Computed values

Calculations on TiRuFe2 (P4/mmm) with DFT-PBEsol (remark: not the ground state) yield a volume of 13 Å³ per atom.
With optB88-vdW, we obtain for SnPtS4 (P-4m2) an energy of formation of -0.5 eV per atom.
Calculations on CoAu2Sn2 (P3m1) with OFR2 (remark: doubtful: it relaxed to a cell whose proportions differ from the given one's by over 8%) yield a volume of 19 Å³ per atom.
With SevenNet-0 (machine-learned potential), we obtain for Y4SnPTe2 (P2/m) an energy of formation of -1.4 eV per atom.